Computed values

An In atom (bonded to 5 O; 3.58 Å from the defect) at interstitial H (charge -1; as a hydroxyl; nearest metals Ga at 2.4 Å, In at 2.6 Å, In at 2.7 Å, Ga at 2.8 Å and Ga at 2.9 Å) in amorphous In-Ga oxide (In:Ga = 1:1) was studied in LAK on r2SCAN geometries (remark: such values missed their lab check, which had only other elements; a learned potential made the glass; the structure isn't a minimum in HSE06; metals trap two of the electrons, and in HSE06 such forms are almost never as stable as charge +1; includes a lasting rearrangement of the glass), where its ¹¹⁵In NMR quadrupolar coupling parameter C_Q equals 237 MHz.

Within HSE06 on r2SCAN geometries, an In atom (bonded to 6 O at 2.08 to 2.54 Å) in amorphous InGaZnO4 of low density (4.75 g/cm³) (defect-free, quenched sample 4) (remark: such values missed their lab check, which had only other elements; a learned potential made the glass) is found to have a ¹¹⁵In NMR quadrupolar coupling parameter C_Q of -164 MHz.

Within LAK on r2SCAN geometries, an In atom (bonded to 4 O and 1 H; to 5 O without the defect; 1.83 Å from the defect) at interstitial H (charge -1; as H on metal; nearest metals Zn at 1.7 Å, In at 1.8 Å, Zn at 2.6 Å, Ga at 3.2 Å and Zn at 3.2 Å) in amorphous oxide with a metal composition of In:Ga:Zn = 1:1:4 (remark: such values missed their lab check, which had only other elements; a learned potential made the glass; usually not the lowest form at this charge) is found to have a ¹¹⁵In NMR quadrupolar coupling parameter C_Q of -363 MHz.

An In atom (bonded to 5 O at 2.10 to 2.20 Å) in amorphous In-Ga oxide (In:Ga = 1:2) (defect-free, quenched sample 1) was studied in r2SCAN with semicore states (remark: such values missed their lab check, which had only other elements; a learned potential made the glass), where its ¹¹⁵In NMR quadrupolar coupling parameter C_Q equals 162 MHz.

An In atom (neighbours O at 2.18, 2.19, 2.20, 2.26 and 2.38 Å; H at 1.79 Å; nearest metal Zn at 3.04 Å; 1.79 Å from the defect) at an O vacancy holding one H (charge +1; as H on metal; the missing O was bonded to 3 In; nearest metals In at 2.0 Å, In at 2.3 Å, In at 2.5 Å, Zn at 3.6 Å and In at 3.7 Å) in amorphous oxide with a metal composition of In:Ga:Zn = 3:1:2 was studied in HSE06 on r2SCAN geometries (remark: such values missed their lab check, which had only other elements; a learned potential made the glass), where its ¹¹⁵In NMR quadrupolar coupling parameter C_Q equals -304 MHz and its EFG asymmetry parameter η equals 0.56.

Within DFT (r2SCAN), an In atom (with a share of the trapped electrons; neighbours O at 2.10, 2.13, 2.21 and 2.21 Å; nearest metal In at 3.11 Å; 4.67 Å from the defect) at interstitial H (charge -1; as a hydroxyl; nearest metals In at 2.5 Å, In at 2.5 Å, In at 2.8 Å, In at 3.0 Å and In at 3.1 Å) in indium gallium oxide (amorphous, 3 In per 1 Ga) (remark: such values missed their lab check, which had only other elements; a learned potential made the glass; it may ionize in a larger cell; metals trap two of the electrons, and in HSE06 such forms are almost never as stable as charge +1; includes a lasting rearrangement of the glass) is found to have a ¹¹⁵In NMR quadrupolar coupling parameter C_Q of 196 MHz and an EFG asymmetry parameter η of 0.53.

An In atom (bonded to 6 O; 2.50 Å from the defect) at interstitial H (charge -1; as a hydroxyl; nearest metals In at 2.4 Å, In at 2.5 Å, Ga at 2.9 Å, Ga at 2.9 Å and In at 3.1 Å) in amorphous In-Ga-Zn oxide (In:Ga:Zn = 4:2:3) was studied in LAK on r2SCAN geometries (remark: such values missed their lab check, which had only other elements; a learned potential made the glass; it may ionize in a larger cell; metals trap two of the electrons, and in HSE06 such forms are almost never as stable as charge +1; includes a lasting rearrangement of the glass), where its ¹¹⁵In NMR quadrupolar coupling parameter C_Q equals 181 MHz.

Within DFT (r2SCAN), an In atom (bonded to 6 O; to 5 O without the defect; 3.71 Å from the defect) at interstitial H (charge -1; as a hydroxyl; nearest metals In at 2.5 Å, In at 2.6 Å, In at 2.6 Å, In at 2.7 Å and Zn at 3.4 Å) in amorphous In-Ga-Zn oxide (In:Ga:Zn = 5:1:3) (remark: such values missed their lab check, which had only other elements; a learned potential made the glass; it may ionize in a larger cell; metals trap two of the electrons, and in HSE06 such forms are almost never as stable as charge +1; includes a lasting rearrangement of the glass) is found to have a ¹¹⁵In NMR quadrupolar coupling parameter C_Q of -203 MHz and an EFG asymmetry parameter η of 0.49.

Within LAK on r2SCAN geometries, an In atom (bonded to 5 O; 2.48 Å from the defect) at an O vacancy (charge 0; the missing O was bonded to 2 In, 1 Ga and 1 Zn; nearest metals In at 1.4 Å, Ga at 1.6 Å, In at 2.5 Å, Zn at 2.6 Å and Ga at 3.7 Å) in amorphous oxide with a metal composition of In:Ga:Zn = 1:3:2 (remark: such values missed their lab check, which had only other elements; a learned potential made the glass) is found to have a ¹¹⁵In NMR quadrupolar coupling parameter C_Q of 402 MHz.

Within DFT (r2SCAN), an In atom (bonded to 6 O; 3.66 Å from the defect) at an O vacancy (charge +2; the missing O was bonded to 4 Zn; nearest metals Zn at 2.4 Å, Zn at 2.5 Å, Zn at 2.6 Å, Zn at 2.6 Å and Zn at 3.3 Å) in indium zinc oxide (amorphous, 1 In per 3 Zn) (remark: such values missed their lab check, which had only other elements; a learned potential made the glass; includes a lasting rearrangement of the glass) is found to have a ¹¹⁵In NMR quadrupolar coupling parameter C_Q of -228 MHz and an EFG asymmetry parameter η of 0.57.

An In atom (bonded to 6 O; to 5 O without the defect; 3.94 Å from the defect) at an O vacancy (charge +2; the missing O was bonded to 2 In and 1 Zn; nearest metals In at 1.9 Å, Zn at 2.0 Å, In at 2.2 Å, In at 3.0 Å and In at 3.2 Å) in amorphous In-Zn oxide (In:Zn = 5:1) was studied in LAK on r2SCAN geometries (remark: such values missed their lab check, which had only other elements; a learned potential made the glass; the structure isn't a minimum in HSE06), where its ¹¹⁵In NMR quadrupolar coupling parameter C_Q equals 192 MHz.

Within LAK on r2SCAN geometries, an In atom (bonded to 6 O at 2.10 to 2.35 Å) in amorphous oxide with a metal composition of In:Ga:Zn = 4:1:1 (quenched structure 3, no defects) (remark: such values missed their lab check, which had only other elements; a learned potential made the glass) is found to have a ¹¹⁵In NMR quadrupolar coupling parameter C_Q of 160 MHz.